{"formula": "amorphous Ga-Zn oxide (Ga:Zn = 5:1)", "case": "O atom (bonded to 3 Ga; 2.77 Å from the defect) (the lower in coupling of 2 such) at an O vacancy holding one H (charge +1; as H on metal; the missing O was bonded to 2 Ga and 1 Zn; nearest metals Ga at 2.0 Å, Ga at 2.0 Å, Zn at 2.6 Å, Ga at 3.1 Å and Ga at 3.3 Å)", "xc": "HSE06 on r2SCAN geometries", "remark": "such values missed their lab check; a learned potential made the glass", "quadrupole coupling C_Q of ¹⁷O [MHz]": 5.62}
{"formula": "amorphous In-Ga oxide (In:Ga = 1:2)", "case": "O atom (bonded to 1 In and 2 Ga; 3.35 Å from the defect) at interstitial H (charge +1; as a hydroxyl; nearest metals Ga at 2.4 Å, In at 2.8 Å, Ga at 2.8 Å, In at 3.0 Å and Ga at 3.1 Å)", "xc": "LAK on r2SCAN geometries", "remark": "such values missed their lab check; a learned potential made the glass", "quadrupole coupling C_Q of ¹⁷O [MHz]": 4.71}